When a $\mathrm{He_{i}}$ center in orthorhombic IrSi (space group Pnma, #62) (most stable site, He next to 4 Si and 5 Ir, He taken from He gas) is calculated with DFT (r2SCAN) (remark: not checked against measurements), the dissolution energy neglecting zero-point vibrations is 3.47 eV and the solution energy E$_{sol}$ including zero-point energy is 3.61 eV.
We ran optB86b-vdW on r2SCAN geometries on a $\mathrm{Bi_{W}}$ center in cubic W (space group Pm$\bar{3}$n, #223) (the lowest of the inequivalent sites) (remark: not checked against measurements) and found that its dissolution energy of Bi, referenced to bulk Bi is 3.60 eV.
When one Ar atom in a-Na$_2$Si$_2$O$_5$ (at one cell's lowest site, centred 2.63 Å from the nearest atom of the undisturbed glass, closest contact Ar to Na 2.80 Å) is calculated with rev-vdW-DF2 on r2SCAN+rVV10 geometries (remark: not checked against measurements; a learned potential made the glass), the solution energy E$_{sol}$ (gas-phase reference, negative = bound) is 0.20 eV.
We ran RPBE on r2SCAN geometries on a $\mathrm{Al_{Ru}}$ center in cubic RuSi (space group Pm$\bar{3}$m, #221) (rich limits set by the pure elements or spontaneous vacancies, ignoring other compounds) (remark: not checked against measurements; may not be converged with the cell's size) and found that its dissolution energy of Al from bulk Al (Ru-rich) is 2.12 eV and its dissolution energy of Al from bulk Al (Si-rich) is 1.65 eV.
We ran HSE06 on r2SCAN geometries on an extra Co atom in amorphous Zn2SiO4 (charge 0, mean over cells' lowest sites) (remark: not checked against measurements; a learned potential made the glass; charge or spin leaves the guest in some cells; an electronic state is unsure) and found that its E$_{sol}$ (ref. free Co atom) is -2.58 eV.
When interstitial V in NbSi2 (space group P6222) is calculated with RPBE on r2SCAN geometries (remark: not checked against measurements), the dissolution energy of V, referenced to bulk V is 3.25 eV.
When F trapped at a vacancy of N in Ta4N3 (space group I4/mmm) (the lowest of the inequivalent N sites, F next to 5 Ta and 4 N, including the vacancy's formation, F taken from F2 gas, removed N referred to the pure element) is calculated with PBEsol on rescaled r2SCAN geometries (remark: not checked against measurements), the dissolution energy neglecting zero-point vibrations is 1.23 eV and the solution energy including r2SCAN zero-point energy is 1.26 eV.
We ran r2SCAN on r2SCAN+rVV10 geometries on one HF molecule in hydrogenated silicon-rich silicon nitride (SRN, a-SiN:H, H atomic fraction 13%) represented by Si$_{52}$N$_{56}$H$_{16}$ (at one cell's lowest site, centred 2.32 Å from the nearest atom of the undisturbed glass, closest contact H to N 1.67 Å) (remark: not checked against measurements; the glass is a bond-switching model; for the intact gas, which may also react with the glass) and found that its solution energy E$_{sol}$ (gas-phase reference, negative = bound) is -0.58 eV.
We ran optB86b-vdW on r2SCAN geometries on a $\mathrm{Si_{Hf}}$ center in hexagonal Hf (space group P6$_3$/mmc, #194) (remark: not checked against measurements) and found that its dissolution energy of Si, referenced to bulk Si is -0.67 eV.
When one N2 molecule in amorphous Sc2O3 (at one cell's lowest site, centred 1.29 Å from the nearest atom of the undisturbed glass, closest contact N to Sc 2.36 Å) is calculated with rev-vdW-DF2 on r2SCAN+rVV10 geometries (remark: not checked against measurements; a learned potential made the glass; bonds of the glass change; for the intact gas, which may also react with the glass), the solution energy E$_{sol}$ (gas-phase reference, negative = bound) is 1.89 eV.
We ran HSE06 on r2SCAN geometries on an excess Ir atom in non-crystalline Nb$_2$O$_5$ (charge -1, Fermi level at mid-gap, mean over cells' lowest sites) (remark: not checked against measurements; a learned potential made the glass; the glass settled further in some cells) and found that its E$_{sol}$ (ref. free Ir atom) is -2.27 eV.
When La on Ag's site in Ag (space group Fm-3m) is calculated with PBEsol on r2SCAN geometries (remark: not checked against measurements), the dissolution energy of La, referenced to bulk La is -0.24 eV.
When a $\mathrm{S_{i}}$ center in orthorhombic RhSi (space group Pnma, #62) (most stable site, S next to 1 Si and 3 Rh, host Si displaced off the lattice sites, S taken from S2 gas) is calculated with RPBE on rescaled r2SCAN geometries (remark: not checked against measurements), the dissolution energy neglecting zero-point vibrations is 3.18 eV and the solution energy including r2SCAN zero-point energy is 3.24 eV.
We ran DFT (r2SCAN) on K on Ta's site in Ta4N5 (space group I4/m) (rich limits set by the pure elements or spontaneous vacancies, ignoring other compounds) (remark: not checked against measurements) and found that its dissolution energy of K from bulk K (Ta-rich) is 5.11 eV and its dissolution energy of K from bulk K (N-rich) is 3.15 eV.
We ran HSE06 on r2SCAN geometries on gold interstitial in hydrogenated SiCN glass, 39 at.% hydrogen (charge +3, Fermi level at mid-gap, mean over cells' lowest sites) (remark: not checked against measurements; the glass is a bond-switching model; charge or spin leaves the guest in some cells; this method may prefer other sites) and found that its E$_{sol}$ (ref. free Au atom) is 4.03 eV.
We ran DFT (r2SCAN) on a $\mathrm{Ag_{i}}$ center in hexagonal Ti$_3$SiC$_2$ (space group P6$_3$/mmc, #194) (remark: not checked against measurements) and found that its dissolution energy of Ag, referenced to bulk Ag is 2.18 eV.
When a $\mathrm{Zn_{Ti}}$ center in hexagonal Ti (space group P6$_3$/mmc, #194) is calculated with RPBE on r2SCAN geometries (remark: not checked against measurements), the dissolution energy of Zn, referenced to bulk Zn is -0.25 eV.
When a $\mathrm{Ir_{Nb}}$ center in hexagonal NbN (space group P$\bar{6}$m2, #187) is calculated with PBEsol on r2SCAN geometries (remark: not checked against measurements), the dissolution energy of Ir with elemental bulk Ir and Nb as reference states is 4.59 eV.
When a $\mathrm{Be_{W}}$ center in tetragonal WSi$_2$ (space group I4/mmm, #139) is calculated with PBEsol on r2SCAN geometries (remark: not checked against measurements; may not be converged with the cell's size), the dissolution energy of Be with elemental bulk Be and W as reference states is 3.52 eV.
We ran PBEsol on rescaled r2SCAN geometries on one S atom captured by the Ti monovacancy in orthorhombic TiSi$_2$ (space group Cmcm, #63) (S next to 8 Si, including the vacancy's formation, S taken from H2S with release of H2, removed Ti referred to the pure element) (remark: not checked against measurements) and found that its dissolution energy neglecting zero-point vibrations is 4.54 eV and its solution energy including r2SCAN zero-point energy is 4.46 eV.
When Ir on Mo's site in Mo3Si (space group Pm-3n) is calculated with PBEsol on r2SCAN geometries (remark: not checked against measurements), the dissolution energy of Ir with elemental bulk Ir and Mo as reference states is 0.91 eV.
We ran RPBE on r2SCAN geometries on a $\mathrm{Rh_{N}}$ center in tetragonal TiAlN$_2$ (space group I4$_1$/amd, #141) (an ordered alloy) (remark: not checked against measurements) and found that its Rh impurity formation energy, referenced to bulk Rh and N$_2$ is 6.96 eV.
We ran r2SCAN on r2SCAN+rVV10 geometries on one He atom in a-La$_2$O$_3$ (at one cell's lowest site, centred 2.68 Å from the nearest atom of the undisturbed glass, closest contact He to O 2.75 Å) (remark: not checked against measurements; a learned potential made the glass) and found that its solution energy E$_{sol}$ (gas-phase reference, negative = bound) is 0.17 eV.
When one N atom captured by the C monovacancy in hexagonal WC (space group P$\bar{6}$m2, #187) (N next to 6 W and 2 C, including the vacancy's formation, N taken from N2 gas, removed C referred to the pure element) is calculated with PBEsol on rescaled r2SCAN geometries (remark: not checked against measurements), the dissolution energy neglecting zero-point vibrations is -1.26 eV and the solution energy including r2SCAN zero-point energy is -1.23 eV.